DFT results

1. Fr$_{2}$PtSb in Amm2: r2SCAN+rVV10 DOS(E$_{F}$) (with SOC) 0.37 per eV per atom
2. ZrTaMn in Imma: r²SCAN DOS(E$_{F}$) (with SOC) 0.61 per eV per atom, cohesive energy with SOC 5.50 eV atom⁻¹